Formula & Symmetry & Case & Method & Remark & Result \\
\hline
short-circuited MoN(0001)/HfO$_{2}$(001)/MoN(0001) capacitor with a polar Pca2_1 film and Mo-terminated electrodes & - & single-domain film of 8 cation layers, sharp interfaces, MoN (NiAs structure) strained to the film lattice, P relative to cubic fluorite & r2SCAN+rVV10 & the same calculation in HSE06 missed its lab check; the electrode is strained by up to 5.7% & E$_{C}$ − E$_{F}$ at the interface that the polarisation points away from 1.73 eV; electron barrier Φ$_{e}$ at the interface with positive bound polarization charge 2.16 eV; hole barrier Φ$_{h}$ at the interface with negative bound polarization charge 3.26 eV; hole barrier height for polarization directed toward the interface 2.83 eV \\
the gas-phase reaction SePhCl → SeCl + Ph & - & - & a collision-limit estimate on PBE0-D3(BJ) & not checked against measurements & upper bound on log10(k∞/s⁻¹) at 200 °C -14.9; upper bound on log10(k∞/s⁻¹) at 300 °C -9.2; upper bound on log10(k∞/s⁻¹) at 400 °C -5.1 \\
Sc- and Ta-codoped o-ZrO$_{2}$ (Pca2₁), Sc at 3.12% and Ta at 3.12% of the cation sublattice & - & fully relaxed, one Zr$_{30}$ScTaO$_{64}$ special quasirandom structure (SQS), single-domain, x_1 along the long axis and x_3 along P, with P referenced to fluorite & HSE & not checked against measurements & piezoelectric coefficient d$_{33}$ -1.6 pm/V; piezoelectric coefficient d$_{31}$ -4.8 pm/V; piezoelectric coefficient d$_{32}$ -2.4 pm/V; piezoelectric coefficient d$_{15}$ -4.3 pm/V; piezoelectric coefficient d$_{24}$ 7.2 pm/V; substrate-clamped piezoelectric response d33,f along c -3.60 pm/V \\
orthorhombic TiSi$_{2}$ & Cmcm & Ge substituting for Si ($\mathrm{Ge_{Si}}$), 4c Si position, closest atom Si at 2.51 Å & RPBE + defect scattering theory & not checked against measurements & orientationally averaged specific residual resistivity (dilute limit) 0.510 μΩ cm per at.% \\
amorphous Si3N4 with 4.3 NH2 and 4.3 NH per nm² & - & reaction Mo(CO)6 → MoC6O6(NH2)* (in which the surface's Si-N bond parts, with what it took from the surface in brackets) at a full inhibitor layer of pivalic acid (bound by tBuCOOH + NH2* → C5H9O2* + NH3; 3.4 per nm²), 1.16 nm² cell, gas at 10 Pa & transition-state theory on ωB97M-V//r2SCAN+rVV10 & not checked against measurements; from a constrained structure, not a true saddle; its edge-sharing tetrahedra may be unusually reactive; one patch of a glass that a learned potential made; the final products' energy is unknown; the slab has a lower form; with estimated vibrations & log10 of net reaction events per site per second at 150 °C, disregarding competing reactions -56.6; log10 of net reaction events per site per second at 250 °C, disregarding competing reactions -45.9; log10 of net reaction events per site per second at 350 °C, disregarding competing reactions -38.6 \\
methylated amorphous SiO$_{2}$ with 2.8 × 10¹⁴ Si-CH$_{3}$/cm² and 1.4 × 10¹⁴ OH/cm² (SiOCH model) & - & MoF6 adsorbed, cell footprint 1.45 nm², gas pressure set to 10 Pa & transition-state theory on optB88-vdW//r2SCAN+rVV10 & not checked against measurements; one patch of a glass that a learned potential made; the slab may have a lower form & log10 of the equilibrium fractional coverage by the intact molecule at 250 °C, ignoring reactions -6.3 \\
gas-phase reaction Rh(EtCp)(chd) + NH3 → Rh(NH2)(chd) + EtCpH & - & chd: 1,3-cyclohexadiene & PBE0-D3(BJ) & not checked against measurements; the saddle lies below the separated products; the barrier from the reactants' complex may be much higher & enthalpy of activation at 298 K (one step, relative to separated reactants) 156.5 kJ mol⁻¹; S(TS) − ΣS(separated reactants) at 298 K and 1 bar, one step -152 J/(mol K) \\
clean Cu(111) surface & - & reaction Hf(NMe2)4 → C8H23HfN4* + H* (by C-H scission; Hf(NMe2)4 = tetrakis(dimethylamido)hafnium) at a full inhibitor layer of 1-octanethiol (bound by OctSH → C8H17S* + ½ H2; 6.1 per nm²), less one molecule per cell,, cell footprint 1.48 nm², gas pressure set to 10 Pa & transition-state theory on rev-vdW-DF2//r2SCAN+rVV10 & not checked against measurements; from a constrained structure, not a true saddle; the final products' energy is unknown; with estimated vibrations & log10 of net reaction events per site per second at 150 °C, disregarding competing reactions -60.0; log10 of net reaction events per site per second at 250 °C, disregarding competing reactions -49.6; log10 of net reaction events per site per second at 350 °C, disregarding competing reactions -42.5 \\
gaseous IrCl(CO)3 & - & name: tricarbonylchloroiridium & binary-encounter-Bethe (BEB) theory on Hartree-Fock orbitals with an ωB97M-V threshold & not checked against measurements; Hartree-Fock's electronic state may differ from DFT's & σ$_{max}$ (total electron-impact ionization) 15.8 Å²; electron energy E$_{max}$ at peak ionization cross section 85 eV \\
phosphorus-doped 3C-SiC (F-43m) with [P_Si] = 4.5×10²⁰ cm⁻³ (0.926% of that sublattice) & - & neutral dopants in a periodic supercell, undoped r2SCAN lattice parameters, without SOC & TASK on r2SCAN geometries & the same calculation in HSE06 missed its lab check & calculated band gap change of the undoped host at the same electron concentration in a jellium background -0.014 eV; conductivity effective mass of the undoped host with an equal electron concentration in jellium 0.308 m_0; unscreened ω$_{p}$ of the jellium-compensated pristine host at equal electron concentration 1.42 eV \\
free pair of neutral beryllium and bromine atoms & - & zero of energy at infinitely separated atoms, lowest electronic state obtained & scalar-relativistic ωB97M-V & not checked against measurements & potential energy of interaction with the atoms 0.35 Å apart 856.6 eV; potential energy of interaction with the atoms 0.4 Å apart 623.7 eV; potential energy of interaction with the atoms 0.45 Å apart 455.9 eV; potential energy of interaction with the atoms 0.5 Å apart 337.0 eV; potential energy of interaction with the atoms 0.6 Å apart 193.6 eV; potential energy of interaction with the atoms 0.7 Å apart 119.2 eV \\
Ru(0001) with one fcc-bound H atom per top-layer Ru atom & - & O atom (in C3H7O; bonded to C, and to 3 Ru of the surface) of reacted acetone (turned into C3H7O (with H from the slab, on Ru)), surface concentration Γ = 0.99 nm⁻² & RPBE ΔSCF on r2SCAN+rVV10 geometries & other products may be lower & Fermi-referenced O 1s XPS binding energy calibrated to a single measured peak 531.21 eV \\
unsupported (100) nanosheet comprising 6 cationic layers of antipolar Pbca-HfO$_{2}$ & - & planes indexed in a 10.0 Å × 5.2 Å × 5.0 Å cell, peroxide-type O adatom coverage of 1 per 26 Å² cell on each face & r2SCAN on r2SCAN+rVV10 geometries & not checked against measurements & surface energy (mean of both faces, relative to the crystal and free O2 at 0 K) 2.2 J/m²; excess energy over the bulk monoclinic (P21/c) polymorph and free O$_{2}$ molecules at 0 K 637.1 meV per cation; E(parent bulk) − E(monoclinic P21/c bulk) 44.1 meV per cation; ΔE$_{rxn}$ for bare film + O$_{2}$ → surface peroxide, per O added (negative if exothermic) 0.092 eV; absolute electrostatic potential energy difference between the vacuum regions on either side of the slab 0.00 eV \\
inward diffusion of O at the Al-terminated θ-CuAl2(001) surface & - & the most weakly bound atom of an adsorbed layer of 5.5 O atoms/nm² (4 per cell), with the others left on the surface, from its most stable site on the surface to that up to 2.15 Å deep & rev-vdW-DF2 + harmonic transition-state theory & not checked against measurements & log10 of the rate coefficient in 1/s at 200 °C -5.5; log10 of the rate coefficient in 1/s at 300 °C -2.3; log10 of the rate coefficient in 1/s at 400 °C 0.0 \\
gas-phase ion-pair formation e⁻ + AlCl2(NEt2) → AlCl(NEt2)⁺ + Cl⁻ + e⁻ & - & - & ωB97M-V//ωB97X-D3(BJ) & not checked against measurements & thermodynamic energy threshold E$_{thr}$ at 0 K 7.92 eV \\
wurtzite BeO & P6$_{3}$mc & Cu interstitial defect ($\mathrm{Cu_{i}}$) & DD-RSH-CAM & - & minimum Cu–O interatomic distance in charge state +3 1.84 Å; minimum Cu–O interatomic distance in charge state +2 1.86 Å; minimum Cu–O interatomic distance in charge state +1 1.81 Å; minimum Cu–O interatomic distance in charge state -1 1.83 Å \\